AgPuCl$_6$ in R$\bar{3}$ was studied in r2SCAN+rVV10, where its hole effective mass in the ab plane equals 2.7 m_e and its m$_h$* (∥ c) equals 5.5 m_e. Within r2SCAN+U, Ti$_2$NbO$_6$ in P$\bar{3}$1m is found to have a hole effective mass in the ab plane of 2.8 m_e and a m$_h$* (∥ c) of 10 m_e. Within r2SCAN+U, Yb$_2$Co$_3$O$_8$ in C2 is found to have a hole effective mass at 21° from [10$\bar{1}$] of 3.4 m_e, a hole effective mass at 21° from [101] of 5.6 m_e and a hole effective mass along b of 28 m_e. Within r2SCAN+rVV10, RbSb in P2$_1$/c is found to have a hole effective mass along b of 0.55 m_e, a m$_h$ at 4° to [100] of 3.4 m_e and a hole effective mass at 4 degrees from the direction perpendicular to the ab plane of 12 m_e. CdIn$_2$Se$_4$ in I$\bar{4}$2m was studied in r2SCAN+rVV10, where its hole effective mass in the ab plane equals 0.67 m_e and its m$_h$* (∥ c) equals 1.0 m_e. Within DFT-r2SCAN, Na$_3$Cd$_3$ReO$_8$ in R$\bar{3}$m is found to have a hole effective mass in the ab plane of 0.84 m_e and a m$_h$* (∥ c) of 17 m_e. IrCdTlH$_6$ in P312 was studied in DFT-r2SCAN, where its hole effective mass in the ab plane equals 1.1 m_e and its m$_h$* (∥ c) equals 0.53 m_e. Within r2SCAN+rVV10, C$_8$H$_{20}$N$_2$O$_2$S in C2/c is found to have a hole effective mass along b of 28 m_e and an a-axis hole mass m$_h$,a of 42 m_e. Ag$_2$PbSnBr$_6$ in R$\bar{3}$ was studied in r2SCAN+rVV10, where its hole effective mass in the ab plane equals 0.54 m_e and its m$_h$* (∥ c) equals 0.42 m_e. ordered AuBSe$_{1.5}$S$_{0.5}$ in C2 was studied in DFT-r2SCAN, where its hole effective mass at 15 degrees from the direction perpendicular to the ab plane equals 0.50 m_e, its hole effective mass along b equals 0.72 m_e and its m$_h$ at 15° to [100] equals 1.1 m_e. C$_{12}$H$_{13}$N$_3$ in P$\bar{1}$ was studied in r2SCAN+rVV10, where its a-axis hole mass m$_h$,a equals 2.5 m_e and its hole effective mass m$_h$* at 12° from the b* axis equals 45 m_e. Within r2SCAN+U, LaBi3Mn8O20 in Pm is found to have a hole effective mass along b of 6.2 m_e and a m$_h$* (∥ c) of 13 m_e.